Computed values

compound, space group, case, theory, remark, 600 K Seebeck coefficient when doped to 1e+18 carriers per cubic centimeter [uV/K], 600 K Seebeck coefficient when doped to 1e+19 carriers per cubic centimeter [uV/K], 600 K Seebeck coefficient when doped to 1e+20 carriers per cubic centimeter [uV/K], 600 K Seebeck coefficient when doped to 1e+21 carriers per cubic centimeter [uV/K]
vacancy-ordered double perovskite Cs2PtCl6, Fm-3m, electrons, r2SCAN + spin-orbit coupling, -, -660, -462, -267, -96
trigonal YScWO6, "P-31c, No. 163", n-type carriers, HSE06 + spin-orbit coupling, -, -784, -586, -388, -195
orthorhombic AgPtAsS2, "Cmc21, No. 36", holes in the valence band, r2SCAN + spin-orbit coupling, "The undoped crystal's own electrons and holes change the coefficient by 10 μV/K or more up to 10¹⁸ per cm³ at 300 K, up to 10¹⁹ at 600 K and up to 10²⁰ at 900 K, and the second set's often at heavier doping and lower temperature too. Those values, of which some even have their sign reversed, hang on the gap, and on giving electrons and holes the same relaxation time. r2SCAN usually makes a gap too narrow. HSE06 gives these bands a gap of 0.69 eV", -75, 125, 161, 81
tetragonal SrZnSbF, "P4/nmm, No. 129", holes in the valence band, r2SCAN + spin-orbit coupling, "The undoped crystal's own electrons and holes change the coefficient by 10 μV/K or more up to 10¹⁹ per cm³ at 300 K, up to 10²⁰ at 600 K and up to 10²⁰ at 900 K, and the second set's often at heavier doping and lower temperature too. Those values, of which some even have their sign reversed, hang on the gap, and on giving electrons and holes the same relaxation time. r2SCAN usually makes a gap too narrow. HSE06 gives these bands a gap of 0.35 eV", -31, -14, 118, 79